DFT results

Compound & Space group & Method & Result \\
\hline
ordered Cd0.5Hg0.25Zn0.25Se & R3m & r²SCANh & calculated band gap 1.02 eV \\
indium niobate & F-43m & SCAN+rVV10 & energy of formation -2.28 eV/atom \\